Within rev-vdW-DF2//r²SCAN+rVV10, the reaction SiMe3(NMe2) → SiMe3* + NMe2* (SiMe3(NMe2) = (dimethylamino)trimethylsilane) on bare TiN(100) (1.16 nm² cell) (remark: r2SCAN+rVV10 missed its lab check on barriers) is found to have an E$_a$ from the adsorbed state of 1.24 eV and an energy of the transition state with respect to the separated reactants of 0.26 eV.
aqueous [MoOCl2(H2O)3] (octahedral, singlet) was studied in ωB97M-V/SMD//B3LYP-D4 with 12 explicit outer waters, where its summed IAO partial charge of the outer waters equals 0.26 e.
Bis(tert-butylimido)bis(dimethylamido)molybdenum adsorbed on amorphous Al$_2$O$_3$ with 7.2 OH/nm² (lateral cell area: 2.22 nm²) was studied in r²SCAN+rVV10 (remark: includes a surface proton's move; one patch of a glass that a learned potential made; the slab has a lower form), where its closest approach of the molecule's N to any surface Al atom equals 1.97 angstrom, its closest approach of the molecule's Mo to any surface O atom equals 2.08 angstrom, its closest approach of the molecule's N to any surface H atom equals 1.49 angstrom, its percentage elongation of the most stretched Mo-N bond of the adsorbate equals 13 % and its net QTAIM (Bader) charge of the adsorbed species equals 0.00 e.
Within CCSD(T)//ωB97X-D3(BJ), the gas-phase dissociation SiMeCl3 → SiMeCl2 + Cl (remark: not checked against measurements) is found to have a dissociation energy at 0 K of 4.80 eV.
F on As's site in zinc-blende GaAs [F-43m] (charge +1, spin 1/2, about Cs symmetry, nucleus: Ga with 3 As at 2.45 to 2.48 Å, with the most spin) was studied in HSE06 (remark: this charge is never the stable one; the isotropic part lacks core polarization), where its isotropic hf interaction constant a of ⁶⁹Ga equals 1507 MHz and its anisotropic part (A∥ − a$_{iso}$)/2 of the ⁶⁹Ga hyperfine interaction equals 79.5 MHz.
Within r²SCAN+rVV10//rev-vdW-DF2, the surface reaction CH$_2$N_ads → CH$_2$_ads + N_ads on Al$_3$Sc(111), Al/Sc termination (remark: not checked against measurements) is found to have a Δ$_r$E for separately adsorbed species of -0.88 eV.
Within LAK ΔSCF on r²SCAN geometries, an O atom (neighbours Zn at 2.05 Å (which has 4 O), In at 2.08 Å (5 O), In at 2.17 Å (6 O), In at 2.18 Å (6 O)) in amorphous 5:1:6 indium-gallium-zinc oxide (quenched structure 1, no defects) (remark: not checked against measurements; a learned potential made the glass) is found to have a core-electron binding energy shift ΔCEBE of O 1s from the O mean in the defect-free film of 0.01 eV.
interstitial H near the interface of pseudomorphic Si0.5Ge0.5 on Si(001) (0.0 Å into the Si from interface 1, bonded to 1 Ge + 1 Si at charge +1, bonded to 1 Si at charge -1) was studied in TASK (remark: one site in one model; shallow levels aren't counted), where its energetically favoured charge state with E$_F$ at the top of the Si$_{0.5}$Ge$_{0.5}$ valence band equals 1 e and its stable charge q at the Si$_{0.5}$Ge$_{0.5}$ conduction-band edge Fermi level position equals -1 e.
Within rev-vdW-DF2//r²SCAN+rVV10, RuO4 adsorbed on a full inhibitor layer of acetylacetone (enol) (bound by Hacac → C5H7O2* + ½ H2; 2.7 per nm²), less one molecule per cell, on clean Cu(111) surface (lateral cell area: 1.48 nm²) (remark: not checked against measurements; the inhibitors move aside, over an unknown barrier) is found to have a molecular E$_{ads}$, negative for exothermic adsorption of -2.96 eV.
Within HSE06, N on O's site next to N on O's site in bixbyite In2O3 [Ia-3] (charge +1, spin 1/2, about C2 symmetry, nucleus: In with 4 O at 2.12 to 2.16 Å and 2 N at 2.22 Å, 2.22 Å from the atom with the most spin) (remark: the isotropic part lacks core polarization) is found to have a principal ¹¹⁵In hyperfine coupling constant of smallest magnitude of -397 MHz, an indium-115 hyperfine tensor eigenvalue with the second-largest absolute value of -467 MHz and a largest-magnitude principal value of the ¹¹⁵In hyperfine tensor of -475 MHz.
substitutional P on Si sites at the (114)[1$\bar{1}$0] symmetric tilt grain boundary of C11b-MoSi$_2$ (most compressed Si substitutional site, solute coverage 1/0.81 nm⁻²) was studied in r²SCAN (remark: not checked against measurements), where its energy change on moving the solute from a substitutional site in bulk MoSi$_2$ to the segregation site equals -0.11 eV.
an O vacancy near the interface of amorphous HfO2 on amorphous InGaZn4O7 (0.2 Å into the amorphous HfO2 from interface 1, at a site bonded to 2 Hf + 1 Zn) was studied in HSE06 (remark: one site in one model; one charge is only metastable; the defect moves or rebonds away from this site; a lower structure may be missing; this method missed its lab check; includes rebonding), where its mass-weighted structural difference between the equilibrium geometries in charge states +2 and 0 equals 23.6 amu^½ Å.